compound	symmetry	case	theory	result	experiment
AgAlSnTe₄	I4̄	-	r2SCAN+rVV10	density 5.50 g/cm³; energy above competing phases 8 meV/atom; cohesive energy 3.22 eV/atom	-
Ti₄GaC₃ MAX phase	-	-	r2SCAN meta-GGA	density 5.18 g/cm³; energy above competing phases -3 meV/atom; cohesive energy 6.49 eV/atom; states at Fermi level 0.22 per eV per atom	-
LaIr₂Ge₂	P4/nmm	-	r2SCAN meta-GGA	density 11.87 g/cm³; energy above competing phases -62 meV/atom; cohesive energy 6.06 eV/atom; states at Fermi level 0.52 per eV per atom	-
PtTe5	P2/m	-	r2SCAN meta-GGA	density 7.65 g/cm³; energy above competing phases 43 meV/atom; cohesive energy 3.01 eV/atom; states at Fermi level 0.23 per eV per atom	-
spinel CdAl₂O₄	Fd3̄m	-	r2SCAN meta-GGA	density 5.21 g/cm³; energy above competing phases 28 meV/atom; cohesive energy 5.50 eV/atom	-
In₄Bi₃P	P4̄3m	-	r2SCAN+rVV10	density 6.75 g/cm³; energy above competing phases 52 meV/atom; cohesive energy 2.79 eV/atom; states at Fermi level 0.01 per eV per atom	-
MoTeSe	P3̄m1	-	r2SCAN+rVV10	density 7.25 g/cm³; energy above competing phases 29 meV/atom; cohesive energy 4.24 eV/atom	-
Sr₂Ru₃O₈	C2/m	-	r2SCAN meta-GGA	density 5.60 g/cm³; energy above competing phases 39 meV/atom; cohesive energy 5.29 eV/atom	-
Ti₄VN₄	I4/m	-	r2SCAN meta-GGA	density 5.35 g/cm³; energy above competing phases 25 meV/atom; cohesive energy 6.45 eV/atom; states at Fermi level 0.35 per eV per atom	-
Cs2Te5	Cmcm	-	r2SCAN+rVV10	density 5.14 g/cm³; energy above competing phases -16 meV/atom; cohesive energy 2.70 eV/atom	-
LiPtAl₂	Fm3̄m	-	r2SCAN meta-GGA	density 7.70 g/cm³; energy above competing phases -12 meV/atom; cohesive energy 4.50 eV/atom; states at Fermi level 0.23 per eV per atom	-
Cu2TcI6	P21/c	-	r2SCAN meta-GGA	density 5.07 g/cm³; energy above competing phases 29 meV/atom; cohesive energy 2.60 eV/atom	-
Hg₂BeTe₃	Cmc2₁	-	r2SCAN+rVV10	density 7.36 g/cm³; energy above competing phases 13 meV/atom; cohesive energy 2.40 eV/atom	-
MgCdSe2	Pmn21	-	r2SCAN+rVV10	density 4.50 g/cm³; energy above competing phases 14 meV/atom; cohesive energy 3.22 eV/atom	-
Ca2Al7	R-3m	-	r2SCAN meta-GGA	density 2.46 g/cm³; energy above competing phases 23 meV/atom; cohesive energy 3.48 eV/atom; states at Fermi level 0.40 per eV per atom	-
ScAsSe	P4/nmm	-	r2SCAN+rVV10	density 5.68 g/cm³; energy above competing phases 33 meV/atom; cohesive energy 4.75 eV/atom; states at Fermi level 0.14 per eV per atom	-
Pb2MnReO6	I4mm	-	r2SCAN+U	density 8.96 g/cm³; energy above competing phases 6 meV/atom	-
TiS₂	P3̄m1	no spin	r2SCAN meta-GGA	density 3.07 g/cm³; cohesive energy 5.01 eV/atom	TiS2 (C6, P-3m1): density = 3.27 g/cm³; TiS2 (CdI2 type, P-3m1): cohesive energy = 326.2 kcal/mol
cubic Laves phase HfCo₂	-	-	r2SCAN meta-GGA	density 12.03 g/cm³; energy above competing phases 22 meV/atom; cohesive energy 5.55 eV/atom; states at Fermi level 0.43 per eV per atom	-
SrCaCu(PO₄)₂	P1̄	-	r2SCAN+U	density 3.89 g/cm³; energy above competing phases 21 meV/atom	-
Fe₆AlGe	P4/mmm	-	r2SCAN meta-GGA	density 7.45 g/cm³; energy above competing phases 32 meV/atom; cohesive energy 4.53 eV/atom; states at Fermi level 0.55 per eV per atom	-
MnGaAl3	R-3m	-	r2SCAN meta-GGA	density 3.86 g/cm³; energy above competing phases 127 meV/atom; cohesive energy 3.42 eV/atom; states at Fermi level 0.26 per eV per atom	-
SiSeS	Ima2	-	r2SCAN+rVV10	density 2.91 g/cm³; energy above competing phases 18 meV/atom; cohesive energy 4.13 eV/atom	SiSeS (phase not stated): density = 2.67 g/cm³ (orthorhombic, shock-synthesised, X-ray density)
MgCuAs	P4/nmm	-	r2SCAN meta-GGA	density 5.50 g/cm³; energy above competing phases 22 meV/atom; cohesive energy 3.25 eV/atom	-